DFT results

amorphous multicomponent oxide with In, Ga and Zn cations in a mole ratio of 5:1:3, In atom (bonded to 5 O; 3.78 Å from the defect) at an O vacancy holding one H (charge +1; as H on metal; the missing O was bonded to 3 In and 1 Zn; nearest metals Zn at 1.6 Å, In at 2.1 Å, In at 2.6 Å, Zn at 3.0 Å and In at 3.0 Å)
functional: DFT (r2SCAN)
remark: such values missed their lab check, which had only other elements; a learned potential made the glass
QCC C_Q for In-115: -219 MHz
EFG asymmetry parameter η: 0.36

amorphous In-Ga-Zn oxide (In:Ga:Zn = 2:1:3), In atom (bonded to 6 O; 3.30 Å from the defect) at an O vacancy holding one H (charge -1; as H on metal; the missing O was bonded to 2 In and 1 Zn; nearest metals Zn at 1.8 Å, In at 2.1 Å, In at 2.3 Å, In at 3.3 Å and In at 3.4 Å)
functional: LAK on r2SCAN geometries
remark: such values missed their lab check, which had only other elements; a learned potential made the glass; metals trap two of the electrons, and in HSE06 such forms are almost never as stable as charge +1; includes a lasting rearrangement of the glass
QCC C_Q for In-115: -227 MHz

amorphous In-Ga-Zn oxide (In:Ga:Zn = 2:3:1), In atom (bonded to 6 O; 3.44 Å from the defect) at an O vacancy holding two H (charge 0; as two H on metals; the missing O was bonded to 2 In, 1 Ga and 1 Zn; nearest metals In at 1.8 Å, Ga at 2.1 Å, Zn at 2.4 Å, In at 2.4 Å and In at 3.4 Å)
functional: LAK on r2SCAN geometries
remark: such values missed their lab check, which had only other elements; a learned potential made the glass
QCC C_Q for In-115: 137 MHz

amorphous multicomponent oxide with In, Ga and Zn cations in a mole ratio of 3:1:1, In atom (bonded to 6 O at 2.09 to 2.31 Å), defect-free, quenched sample 3
functional: HSE06 on r2SCAN geometries
remark: such values missed their lab check, which had only other elements; a learned potential made the glass
QCC C_Q for In-115: 87 MHz

amorphous ternary oxide containing indium and zinc in a mole ratio of 2 to 1, In atom (bonded to 5 O; 2.97 Å from the defect) at interstitial H (charge -1; as H on metal; nearest metals In at 1.9 Å, In at 1.9 Å, In at 3.0 Å, In at 3.1 Å and In at 3.4 Å)
functional: HSE06 on r2SCAN geometries
remark: such values missed their lab check, which had only other elements; a learned potential made the glass; the structure isn't a minimum in HSE06; usually not the lowest form at this charge; the sign means little, as η is near 1
QCC C_Q for In-115: -153 MHz

amorphous multicomponent oxide with In, Ga and Zn cations in a mole ratio of 1:1:2, In atom (neighbours O at 2.05, 2.19, 2.23, 2.24 and 2.37 Å; H at 1.78 Å; nearest metal Zn at 3.14 Å; 1.78 Å from the defect) at interstitial H (charge -1; as H on metal; nearest metals In at 1.8 Å, In at 2.0 Å, In at 2.9 Å, Zn at 3.0 Å and Zn at 3.0 Å)
functional: HSE06 on r2SCAN geometries
remark: such values missed their lab check, which had only other elements; a learned potential made the glass; usually not the lowest form at this charge; includes a lasting rearrangement of the glass
QCC C_Q for In-115: -355 MHz
EFG asymmetry parameter η: 0.47

amorphous multicomponent oxide with In, Ga and Zn cations in a mole ratio of 4:1:1, In atom (bonded to 6 O; 2.60 Å from the defect) at an O vacancy holding one H (charge +1; as H on metal; the missing O was bonded to 4 In; nearest metals In at 2.0 Å, In at 2.3 Å, In at 2.6 Å, In at 2.6 Å and In at 3.5 Å)
functional: LAK on r2SCAN geometries
remark: such values missed their lab check, which had only other elements; a learned potential made the glass
QCC C_Q for In-115: 279 MHz

amorphous In-Ga-Zn oxide (In:Ga:Zn = 2:1:1), In atom (bonded to 5 O; to 4 O without the defect; 2.91 Å from the defect) at an O vacancy holding two H (charge +2; as one H on metal and a hydroxyl; the missing O was bonded to 3 In and 1 Zn; nearest metals Zn at 1.8 Å, In at 2.1 Å, In at 2.4 Å, In at 2.4 Å and Ga at 3.8 Å)
functional: LAK on r2SCAN geometries
remark: such values missed their lab check, which had only other elements; a learned potential made the glass
QCC C_Q for In-115: 295 MHz

amorphous ternary oxide containing indium and gallium in a mole ratio of 1 to 1, In atom (bonded to 5 O at 2.06 to 2.22 Å), defect-free, quenched sample 1
functional: HSE06 on r2SCAN geometries
remark: such values missed their lab check, which had only other elements; a learned potential made the glass
QCC C_Q for In-115: 84 MHz

InGaZnO4 with an amorphous structure, In atom (with a share of the trapped electrons; neighbours O at 2.15, 2.20, 2.35 and 2.37 Å; nearest metal Zn at 2.88 Å; 1.84 Å from the defect) at an O vacancy (charge 0; the missing O was bonded to 2 In and 1 Zn; nearest metals Zn at 1.7 Å, In at 1.8 Å, In at 2.2 Å, Zn at 2.7 Å and Zn at 3.1 Å)
functional: LAK on r2SCAN geometries
remark: such values missed their lab check, which had only other elements; a learned potential made the glass
QCC C_Q for In-115: 289 MHz
EFG asymmetry parameter η: 0.70

amorphous ternary oxide containing indium and gallium in a mole ratio of 3 to 1, In atom (bonded to 5 O; 2.70 Å from the defect) at interstitial H (charge -1; as a hydroxyl; nearest metals In at 2.7 Å, In at 2.7 Å, In at 2.7 Å, In at 2.8 Å and In at 2.9 Å)
functional: LAK on r2SCAN geometries
remark: such values missed their lab check, which had only other elements; a learned potential made the glass; it may ionize in a larger cell; metals trap two of the electrons, and in HSE06 such forms are almost never as stable as charge +1
QCC C_Q for In-115: -330 MHz

amorphous In2O3, In atom (bonded to 6 O at 2.12 to 2.32 Å), defect-free, quenched sample 3
functional: r2SCAN with semicore states
remark: such values missed their lab check, which had only other elements; a learned potential made the glass; the sign means little, as η is near 1
QCC C_Q for In-115: -158 MHz

amorphous In-Ga-Zn oxide (In:Ga:Zn = 2:2:1), In atom (with a share of the trapped electrons; neighbours O at 2.17, 2.18, 2.23, 2.27 and 2.60 Å; nearest metal Ga at 2.61 Å; 3.3 Å from the defect) at interstitial H (charge -1; as a hydroxyl; nearest metals Ga at 2.3 Å, In at 2.6 Å, In at 2.7 Å, Ga at 2.7 Å and In at 2.9 Å)
functional: HSE06 on r2SCAN geometries
remark: such values missed their lab check, which had only other elements; a learned potential made the glass; the structure isn't a minimum in HSE06; metals trap two of the electrons, and in HSE06 such forms are almost never as stable as charge +1
QCC C_Q for In-115: -189 MHz
EFG asymmetry parameter η: 0.59

amorphous multicomponent oxide with In, Ga and Zn cations in a mole ratio of 2:1:2, In atom (bonded to 5 O; 3.36 Å from the defect) at interstitial H (charge -1; as a hydroxyl; nearest metals Zn at 2.6 Å, In at 2.7 Å, In at 2.7 Å, Zn at 2.9 Å and In at 2.9 Å)
functional: LAK on r2SCAN geometries
remark: such values missed their lab check, which had only other elements; a learned potential made the glass; it may ionize in a larger cell; metals trap two of the electrons, and in HSE06 such forms are almost never as stable as charge +1
QCC C_Q for In-115: 322 MHz

amorphous In-Ga-Zn oxide (In:Ga:Zn = 3:1:2), In atom (bonded to 6 O at 2.11 to 2.29 Å), defect-free, quenched sample 6
functional: LAK on r2SCAN geometries
remark: such values missed their lab check, which had only other elements; a learned potential made the glass
QCC C_Q for In-115: -182 MHz

amorphous multicomponent oxide with In, Ga and Zn cations in a mole ratio of 3:2:1, In atom (bonded to 6 O; 2.29 Å from the defect) at an O vacancy holding one H (charge -1; as H on metal; the missing O was bonded to 2 In and 2 Ga; nearest metals In at 2.0 Å, In at 2.3 Å, Ga at 2.3 Å, Ga at 2.3 Å and In at 2.9 Å)
functional: HSE06 on r2SCAN geometries
remark: such values missed their lab check, which had only other elements; a learned potential made the glass; it may ionize in a larger cell; metals trap two of the electrons, and in HSE06 such forms are almost never as stable as charge +1
QCC C_Q for In-115: 157 MHz

amorphous ternary oxide containing indium and zinc in a mole ratio of 1 to 1, In atom (bonded to 6 O; 3.43 Å from the defect) at interstitial H (charge -1; as a hydroxyl; nearest metals Zn at 2.5 Å, Zn at 2.5 Å, Zn at 2.6 Å, In at 2.6 Å and In at 2.6 Å)
functional: LAK on r2SCAN geometries
remark: such values missed their lab check, which had only other elements; a learned potential made the glass; metals trap two of the electrons, and in HSE06 such forms are almost never as stable as charge +1; the sign means little, as η is near 1
QCC C_Q for In-115: -156 MHz

amorphous multicomponent oxide with In, Ga and Zn cations in a mole ratio of 4:2:3, In atom (bonded to 5 O at 2.09 to 2.24 Å), defect-free, quenched sample 5
functional: r2SCAN with semicore states
remark: such values missed their lab check, which had only other elements; a learned potential made the glass
QCC C_Q for In-115: 191 MHz

amorphous In-Ga-Zn oxide (In:Ga:Zn = 10:1:1), In atom (neighbours O at 2.08, 2.11, 2.21, 2.23 and 2.43 Å; H at 1.87 Å; nearest metal In at 3.11 Å; 1.87 Å from the defect) at interstitial H (charge -1; as H on metal; nearest metals In at 1.9 Å, In at 2.2 Å, In at 2.6 Å, In at 3.2 Å and In at 3.3 Å)
functional: DFT (r2SCAN)
remark: such values missed their lab check, which had only other elements; a learned potential made the glass; usually not the lowest form at this charge
QCC C_Q for In-115: 364 MHz
EFG asymmetry parameter η: 0.55

amorphous ternary oxide containing indium and gallium in a mole ratio of 2 to 1, In atom (bonded to 6 O; to 5 O without the defect; 2.70 Å from the defect) at interstitial H (charge -1; as a hydroxyl; nearest metals Ga at 2.4 Å, In at 2.5 Å, Ga at 2.6 Å, In at 2.6 Å and In at 2.7 Å)
functional: HSE06 on r2SCAN geometries
remark: such values missed their lab check, which had only other elements; a learned potential made the glass; metals trap two of the electrons, and in HSE06 such forms are almost never as stable as charge +1
QCC C_Q for In-115: 213 MHz

amorphous In-Ga-Zn oxide (In:Ga:Zn = 1:2:1), In atom (bonded to 5 O at 2.10 to 2.20 Å), defect-free, quenched sample 1
functional: DFT (r2SCAN)
remark: such values missed their lab check, which had only other elements; a learned potential made the glass
QCC C_Q for In-115: 234 MHz
EFG asymmetry parameter η: 0.67

amorphous ternary oxide containing indium and gallium in a mole ratio of 1 to 5, In atom (bonded to 5 O; 3.96 Å from the defect) at an O vacancy holding two H (charge +2; as one H on metal and a hydroxyl; the missing O was bonded to 3 Ga; nearest metals Ga at 2.0 Å, Ga at 2.2 Å, Ga at 2.6 Å, Ga at 3.2 Å and Ga at 3.4 Å)
functional: DFT (r2SCAN)
remark: such values missed their lab check, which had only other elements; a learned potential made the glass
QCC C_Q for In-115: -174 MHz
EFG asymmetry parameter η: 0.83

amorphous ternary oxide containing indium and zinc in a mole ratio of 1 to 2, In atom (bonded to 5 O; 3.88 Å from the defect) at an O vacancy (charge +2; the missing O was bonded to 3 In and 1 Zn; nearest metals In at 2.3 Å, Zn at 2.5 Å, In at 2.7 Å, In at 3.2 Å and In at 3.3 Å)
functional: LAK on r2SCAN geometries
remark: such values missed their lab check, which had only other elements; a learned potential made the glass
QCC C_Q for In-115: 168 MHz